First-principles data

DFT (PBEsol) predicts that NiWTi2 (P4/mmm, tetragonal) (remark: without LO-TO splitting) has a highest zone-center phonon frequency of 311 cm-1. vdW-DF-cx gives the (100) face of WTi2Si2 (P4/mbm, tetragonal) (slab thickness = 9.7 Å) a work function of 4.03 eV. r²SCAN+SOC gives Ag2W2ZrHf (Imma, orthorhombic) (remark: doubtful: it includes the strain energy of another functional's geometry) an energy of mixing from HfWAg and ZrWAg in the P4/nmm structure of 4.497 meV/atom. HSE12s predicts that PdYAs2 (P4/nmm, tetragonal) has a calculated band gap of 0.00 eV. DFT-LDA predicts that neutral indium on the calcium site in InCa6O8 (Fm-3m, cubic) (30-atom host supercell) has a density of states within about 0.4 eV of the Fermi level of 0.452 states/eV per atom. r2SCAN meta-GGA predicts that carbon-site silicon (next to 3 Cr and 3 Hf) in Al2CrHf3C2 (P3m1, trigonal) (1-in-8 replacement) has a spin polarisation near the Fermi level of 9.96 %. HSE06 hybrid DFT gives the (100) face of AgLiSO4 (I-4, tetragonal) (slab thickness = 10.1 Å) a mean distance to the nearest neighbour of 1.652 Å, a distance between the film's outermost nuclei of 9.687 Å and a shortest distance between two atoms of 1.454 Å. r2SCAN meta-GGA gives a slab cut parallel to the (110) plane of ordered SrMg0.5Zn0.5 (thickness: approx. 14 Å, indexing: ordered cell, substitution: Hg for outermost Zn) a work function of 2.77 eV. DFT (PBEsol) predicts that the (100) face of Pd3Co3Fe (Imm2, orthorhombic) (slab thickness = 5.3 Å) has a surface energy of 2.28 J/m2. HSE06 hybrid DFT predicts that a (100) film of W3MoC4 (about 7 Å thick ({11-20} on the underlying hexagonal axes), with V for the outermost Mo) has a calculated band gap of 0.00 eV. r2SCAN meta-GGA gives selenium-site bromine (site 1 of 8) in a sheet of TiTa2HfSe8 (1-in-32 replacement) a substitution energy of -0.56 eV. HSE06 hybrid DFT gives RuCrNb2N2 (P4mm, tetragonal) (remark: doubtful: it includes the strain energy of another functional's geometry) a formation energy of -0.61 eV/atom. SevenNet-l3i5 (machine-learned potential) predicts that Ru3Sc4Si (P4/mmm, tetragonal) has a lowest optical phonon at the zone centre (negative if imaginary) of 53.55 cm⁻¹. rVV10 predicts that a 2D sheet of Pt2VS4Te2 (C2/m, monoclinic) (layer number N = 1) has a cleavage energy of 0.46 J/m2. GAM predicts that a slab cut parallel to the (10-10) plane of Ag5Pt (t_film ≈ 13 Å, surface ∥ parent {11-20}_hex, Hg replacing the outermost Ag) has a density of states within about 0.2 eV of the Fermi level of 0.303 states/eV per atom. DFT (PBEsol) predicts that the (001) face of AuY5Te4 (I4/m, tetragonal) (slab thickness = 6.1 Å) (remark: doubtful) has a density of states within about 0.2 eV of the Fermi level of 0.722 states/eV per atom. DFT (PBEsol) gives neutral interstitial chromium in Cr4InAuS8 (F-43m, cubic) (28-atom host supercell) (remark: doubtful: the moment doesn't fit the electron count, so bands are partly filled on this k-mesh) a density of states within about 0.4 eV of the Fermi level of 0.309 states/eV per atom, a spin polarisation near the Fermi level of -11.16 %, a net spin moment of the cell of 25.16 μB and a largest spin moment on one atom of 2.743 μB. r²SCAN-L gives Zn3NiY (P21/m, monoclinic) (remark: doubtful: it includes the strain energy of another functional's geometry) a formation energy of -0.32 eV/atom. DFT (PBEsol) gives Sr12AgPt3 (R-3) a density of states within about 0.4 eV of the Fermi level of 0.712 states/eV per atom and an energy of mixing from Sr3Pt and Sr3Ag in the R-3c structure of -5.052 meV/atom. optB88-vdW predicts that Zn4AgBa5 (P4/mmm, tetragonal) has a density of states within about 0.2 eV of the Fermi level of 0.785 states/eV per atom. PBEsol+D3(BJ) gives the (11-20) surface of LiBaP (P63/mmc) (11.2 Å film) an electron affinity of 2.38 eV. AFQMC predicts that CuAgAl2O4 (P2/m) has a cohesive energy of 5.314 eV/atom. r²SCAN+D3(BJ)+SOC gives the (11-20) face of AlInPSb (P3m1, trigonal) (slab thickness = 10.6 Å) (remark: doubtful: it includes the strain energy of another functional's geometry) a surface energy of 0.55 J/m2. DFT-LDA predicts that a 2D sheet of SnMnSe4 (C2/m, monoclinic) (2-layer) has a work function of 5.77 eV. PET-MAD-S 1.6 (machine-learned potential) predicts that Ga2CuAgSe4 (Amm2, orthorhombic) has an elastic Debye temperature of 230.2 K. r²SCAN+SOC gives the neutral zirconium vacancy in ZrTl2Se3 (P21/m, monoclinic) (pure-element reservoirs, 24-atom supercell) (remark: doubtful: it includes the strain energy of another functional's geometry) a formation energy of 6.85 eV. MS1 predicts that bismuth-site yttrium (next to 3 Cl and 3 Se) in Bi2SSeCl2 (P3m1, trigonal) (1-in-8 replacement) (remark: doubtful: it includes the strain energy of another functional's geometry) has a substitution energy of -5.04 eV. r2SCAN meta-GGA gives Zn3CdSe2Te2 (Pmm2, orthorhombic) a lattice constant a of 4.231 Å, a lattice constant b of 4.256 Å and a lattice constant c of 12.02 Å. v2-sregTM gives a neutral F vacancy (2-fold site) in CsCOF3 (P21/c) (24-atom cell) a net spin moment of the cell of 1.002 μB and a largest spin moment on one atom of 0.312 μB. r²SCAN+rVV10 predicts that tricesium arsenide (P63cm, hexagonal) has a formation energy of -0.47 eV/atom. SCAN+rVV10 gives Cu substituting for Mg in Mg2InCr3S8 (R-3m) (1 in 4) (remark: not the ground state) a calculated widest gap near the Fermi level of 1.002 eV and a calculated gap between filled and empty levels of 0.000 eV. DFT-LDA predicts that a neutral Al vacancy in Ni2ZnAl2 (P-3m1) (30-atom cell, from the pure elements) (remark: doubtful: it includes the strain energy of another functional's geometry) has a formation energy of 3.33 eV.